Computed values

We ran r2SCAN+rVV10 on a Ta atom (in C10H31N5Ta; bonded to 5 N, and to O of the surface) of reacted Ta(NMe2)5 (turned into C10H31N5Ta (with H from the slab, on Hf and O)) on hydroxylated ($\bar{1}$11) surface of monoclinic HfO$_2$ with 2.3 terminal and 2.3 bridging OH groups per nm² (surface coverage 0.76 nm⁻²) (remark: other products may be lower) and found that its shortest bond length Ta-N is 2.01 Å, its longest bond length Ta-N is 2.51 Å, its bond length Ta-O (to the surface) is 1.93 Å and its height above the adsorbate-free surface's top heavy atom is 2.0 Å.

We ran r2SCAN+rVV10 on a Ta atom (in C10H29N4Ta; bonded to 4 N, and to O of the surface) of reacted Ta(NtBu)(NMe2)3 (turned into C10H29N4Ta (with H2 from the slab, on O)) on α-cristobalite SiO2(101) with 4.9 single silanols per nm² (coverage 0.61 per nm²) (remark: other products may be lower) and found that its shortest bond length Ta-N is 1.76 Å, its longest bond length Ta-N is 2.27 Å, its bond length Ta-O (to the surface) is 1.96 Å and its height above the adsorbate-free surface's top heavy atom is 1.9 Å.